Compound & Case & Theory & Remark & Quadrupole coupling eQVzz/h of ⁶⁹Ga [MHz] & Field-gradient asymmetry η & Net spin on the atom (in its Voronoi cell) [electrons] & Net s spin on the atom (in its PAW sphere) [electrons] & Net p spin on the atom (in its PAW sphere) [electrons] & Net d spin on the atom (in its PAW sphere) [electrons] \\
\hline
wurtzite gallium mononitride & As_{N}–F_{N}, charge +1, spin 1/2, about C1 symmetry, nucleus: Ga with 4 N at 1.93 to 1.95 Å, 5.1 Å from the atom with the most spin & HSE & this charge is never the stable one & -5.59 & 0.88 & 0.007 & 0.002 & 0.004 & 0.002 \\